| Crystal | Space group | Case | Theory | Remark | Result | measured |
|---|---|---|---|---|---|---|
| ReO3 | P6322 | +3% biaxial strain in the (0001) plane | MACE-MPA-0 (machine-learned potential) | - | strain energy per atom 17.38 meV atom⁻¹; average in-plane stress (σ$_{xx}$ + σ$_{yy}$)/2 (tensile > 0) 7.777 GPa | - |
| RuNiAl$_{3}$ | I4mm | - | rSCAN | - | calculated E$_{gap}$ 0.00 eV | - |
| InSe | - | ultrathin sheet | PBE+D3(BJ)+SOC | - | electron effective mass m* 0.18 m_e | - |
| GeSi$_{5}$N$_{8}$ | Pm | - | DFT (PBE) | - | calculated E$_{gap}$ 4.22 eV | - |
| Pb$_{2}$SeTe | P3m1 | - | LAK | - | V/N 43.0 Å3/atom | - |
| FeCo$_{5}$Pt$_{6}$ | Cmmm | biaxially strained by +3% in the (001) plane | DFT (PBE) | doubtful | strain energy per atom 30.24 meV atom⁻¹ | - |
| Pt2AuAg | P2/m | - | PET-MAD-S 1.6 (machine-learned potential) | without LO-TO splitting | highest optical phonon frequency at Γ 199 cm^-1 | - |
| Al$_{4}$SbAs$_{3}$ | P$\bar{4}$3m | - | MACE-MPA-0 (machine-learned potential) | - | Vickers hardness H$_{V}$ from an empirical formula 4.597 GPa; v$_{L}$ (polycrystal) 5.393 km s⁻¹; transverse elastic wave velocity in the polycrystal 2.825 km s⁻¹; Debye temperature from elastic constants 322.9 K | - |
| CdHgZn2S4 | P3m1 | - | DFT (LDA) | - | calculated direct gap E$_{g}$,dir 0.736 eV | - |
| ScInN2 | P4/mmm | - | HSEsol | - | calculated E$_{gap}$ 1.34 eV | - |
| LaPtInSi2 | Pmm2 | +2% uniaxial strain along [100], other dimensions held | PET-OMat-S (machine-learned potential) | - | strain energy per atom 3.522 meV atom⁻¹; tension-positive uniaxial stress 2.665 GPa | - |
| As$_{2}$O$_{5}$ | Fdd2 | - | DFT (PBEsol) | - | first-shell As bond distance (max.) 1.779 Å | - |
| YGa3N4 | C2/m | - | DFT (PBE) | - | mean Ga-site bond distance (CN = 6) 2.229 Å | - |
| PtRuPd<sub>2</sub>Si<sub>8</sub> | Pmm2 | - | DFT (PBE) | - | ΔE$_{f}$ -0.32 eV per atom | - |
| double perovskite ScPb$_{2}$SbO$_{6}$ | - | biaxially strained by -1% in the (111) plane | DFT (PBE) | doubtful: the cells may differ in a second way, such as a distortion that only some of them made, so their differences needn't come from the stated change | lattice constant a 8.181 Å; density 8.219 g cm⁻³; average nearest-neighbour interatomic distance 2.150 Å; distance from antimony to the closest atom in its first coordination shell 2.000 Å; first-shell Sb bond distance (max.) 2.000 Å; out-of-plane strain normal to (111) 1.585 % | unstrained ScPb2SbO6 (double perovskite, Fm-3m): a = 8.105 Å |
| BaAg4La | F-43m | on the lattice of BaMg4La | DFT (PBEsol) | - | DOS near E$_{F}$ (about ±0.2 eV) 0.894 states/eV per atom | - |
| Y$_{6}$ScAlN$_{8}$ | R$\bar{3}$m | - | PET-OMAD-S (machine-learned potential) | - | lowest zone-center optical phonon frequency (negative if imaginary) 58.29 cm^-1 | - |
| SnSi7C8 | Cm | at 3 GPa | DFT (r2SCAN) | - | first-shell Sn bond distance (max.) 2.124 Å; dilatation ΔV/V -1.367 % | - |
| IrAgCuIn | Pmmm | -0.75% biaxial strain in the (001) plane | DFT (r2SCAN) | - | DOS near E$_{F}$ (about ±0.2 eV) 0.254 states/eV per atom; mean Fermi velocity ⟨v$_{F}$⟩ 7.234 10⁵ m/s; strain energy per atom 1.495 meV atom⁻¹; average in-plane stress (σ$_{xx}$ + σ$_{yy}$)/2 (tensile > 0) -1.964 GPa | - |
| Si$_{4}$GeSn$_{3}$ | Cm | biaxially strained by -3% in the (001) plane | DFT (r2SCAN) | - | DOS near E$_{F}$ (about ±0.2 eV) 0.133 states/eV per atom; strain energy per atom 19.06 meV atom⁻¹; average in-plane stress (σ$_{xx}$ + σ$_{yy}$)/2 (tensile > 0) -3.903 GPa | - |
| TaGa$_{3}$ | I4/mmm | - | rev-vdW-DF2 | doubtful: it includes the strain energy of another functional's geometry | ΔE$_{f}$ -0.16 eV per atom | - |
| Pb2MgS2Se | P-3m1 | +3% biaxial strain in the (0001) plane, other dimensions held | DFT (PBEsol) | without LO-TO splitting | highest optical phonon frequency at Γ 225 cm^-1 | - |
| HfZrCN | Pm | -1% [010] uniaxial strain | DFT (PBEsol) | - | DOS near E$_{F}$ (about ±0.4 eV) 0.239 states/eV per atom; strain energy per atom 1.802 meV atom⁻¹; tension-positive uniaxial stress -4.573 GPa | - |
| Ga$_{2}$AsSb | P3m1 | under biaxial strain of +3% in the (0001) plane, other dimensions fixed | DFT (PBE) | - | strain energy per atom 17.82 meV atom⁻¹; average in-plane stress (σ$_{xx}$ + σ$_{yy}$)/2 (tensile > 0) 3.308 GPa | - |
| ScGaN$_{2}$ | P4/mmm | - | DFT (PBEsol) | - | ΔE$_{f}$ -1.04 eV per atom | - |
| Nb$_{2}$VN$_{3}$ | P$\bar{3}$m1 | pressurized to 6 GPa | DFT (PBE) | - | DOS near E$_{F}$ (about ±0.2 eV) 0.586 states/eV per atom | - |
| KNaSbNbO$_{6}$ | F$\bar{4}$3m | - | HSE06@PBE | - | calculated direct gap E$_{g}$,dir 4.161 eV | - |
| ZnAl$_{2}$P$_{2}$I$_{2}$ | R3m | pressurized to 2 GPa | DFT (LDA) | - | DOS near E$_{F}$ (about ±0.4 eV) 0.308 states/eV per atom | - |
| zinc-blende BN | - | - | HSE06@PBE | - | calculated E$_{gap}$ 5.87 eV | band gap 6.0 eV (cubic (zincblende), indirect) |
| CsLaSn$_{2}$O$_{6}$ | I$\bar{4}$2m | - | SevenNet-l3i5 (machine-learned potential) | without LO-TO splitting | highest optical phonon frequency at Γ 621 cm^-1 | - |
| Ga$_{2}$AlSb$_{3}$ | I$\bar{4}$m2 | - | DFT (PBE) | - | calculated E$_{gap}$ 0.15 eV | - |
| CaPb$_{5}$SnGeO$_{2}$ | Amm2 | - | DFT (LDA) | - | DOS near E$_{F}$ (about ±0.2 eV) 0.294 states/eV per atom | - |